Simulation summary

crystal; symmetry; theory; maximum Stoner factor
ScTe; #129; linear response in LDA; 0.46
Zr6TiN6H2; #166; linear response in LDA; 0.46
ScPt3B; Cmm2; linear response in LDA; 0.26